rev-vdW-DF2 gives rhombohedral PbSnS$_3$ [R3m] (+2.4% biaxial strain in the (0001) plane) (remark: doubtful) an energy relative to the unstrained cell of 5.272 meV/atom.
GGA-PBE gives tetragonal Ag$_2$AlInTe$_4$ [I-4] (-1.6% biaxial strain in the (001) plane) an energy relative to the unstrained cell of 2.457 meV/atom and a mean in-plane stress, positive in tension of -0.713 GPa.
PBE+D3(BJ) predicts that rhombohedral ordered AlP$_{0.5}$As$_{0.5}$ [R3m] (-2.4% biaxial strain in the (11-20) plane) has an energy relative to the unstrained cell of 12.89 meV/atom and a mean in-plane stress, positive in tension of -4.009 GPa.
PET-OMat-S (machine-learned potential) predicts that orthorhombic thallium chloride [Cmcm] (-0.5% biaxial strain in the (100) plane) has an energy relative to the unstrained cell of 0.092 meV/atom and a mean in-plane stress, positive in tension of -0.093 GPa.
vdW-DF-C09 predicts that tetradymite-type Sb$_2$SeTe$_2$ [R-3m] (-0.8% biaxial strain in the (0001) plane) has an energy relative to the unstrained cell of 0.842 meV/atom and a mean in-plane stress, positive in tension of -0.611 GPa.
PET-MAD-S 1.6 (machine-learned potential) gives tetragonal In$_2$Al$_5$As$_7$ [I-4m2] (+1.5% biaxial strain in the (110) plane) an energy relative to the unstrained cell of 2.973 meV/atom and a mean in-plane stress, positive in tension of 1.327 GPa.
SCAN predicts that high quartz (silica) (+2% biaxial strain in the (10-10) plane, other dimensions held) has an energy relative to the unstrained cell of 10.56 meV/atom and a mean in-plane stress, positive in tension of 6.414 GPa.
rigid-ion Morse (force field) gives cubic strontium titanate (+1.5% uniaxial strain along [111]) an energy relative to the unstrained cell of 2.516 meV/atom and a uniaxial stress, positive in tension of 4.440 GPa.
PET-MAD-S 1.6 (machine-learned potential) gives orthorhombic Cd$_2$SnMgO$_4$ [Pmm2] (-0.8% biaxial strain in the (001) plane) an energy relative to the unstrained cell of 0.716 meV/atom and a mean in-plane stress, positive in tension of -0.922 GPa.
MACE-MPA-0+D3(BJ) (machine-learned potential) predicts that monoclinic LiBiHf$_2$O$_6$ [C2/m] (-1.6% biaxial strain in the (001) plane) has an energy relative to the unstrained cell of 3.065 meV/atom and a mean in-plane stress, positive in tension of -2.024 GPa.
GFN1-xTB (tight binding) gives tetragonal ordered Ge$_{0.1}$Si$_{0.9}$ [I-4] (-2.4% biaxial strain in the (001) plane) an energy relative to the unstrained cell of 10.83 meV/atom and a mean in-plane stress, positive in tension of -3.365 GPa.
PET-OMat-S (machine-learned potential) predicts that monoclinic ZnCdSi$_2$O$_6$ [Cm] (+1.5% biaxial strain in the (010) plane, other dimensions held) has an energy relative to the unstrained cell of 5.812 meV/atom and a mean in-plane stress, positive in tension of 5.981 GPa.
PET-OMat-S (machine-learned potential) predicts that cubic Ca$_3$AsSb [Pm-3m] (+2.4% uniaxial strain along [110]) has an energy relative to the unstrained cell of 2.700 meV/atom and a uniaxial stress, positive in tension of 1.123 GPa.
PET-OMat-S (machine-learned potential) predicts that IrRh2Co3 [Cm] (+4.5% shear strain between [010] and [001]) has an energy relative to the unstrained cell of 8.570 meV/atom and a shear stress of 4.789 GPa.
GFN1-xTB (tight binding) predicts that tetragonal Ga$_2$AlP$_3$ [I-4m2] (-0.8% biaxial strain in the (001) plane) has an energy relative to the unstrained cell of 0.945 meV/atom and a mean in-plane stress, positive in tension of -0.853 GPa.
GFN1-xTB (tight binding) predicts that rock-salt PbSe [Fm-3m] (-0.8% biaxial strain in the (001) plane) has an energy relative to the unstrained cell of 3.031 meV/atom and a mean in-plane stress, positive in tension of -2.378 GPa.